DFT results

r2SCAN meta-GGA predicts that Be2SiC2 [P-4m2, no. 115] has a net moment of 0.00 μB per atom.
r2SCAN+rVV10 predicts that Tl2HgS4 [I-42d, no. 122] has a net moment of 0.00 μB per atom.
HSE06 hybrid DFT predicts that GaAl4As5 [R3m, no. 160] has a net moment of 0.00 μB per atom.
HSE06 hybrid DFT predicts that InGa5N6 [P-4m2] has a net moment of 0.00 μB per atom.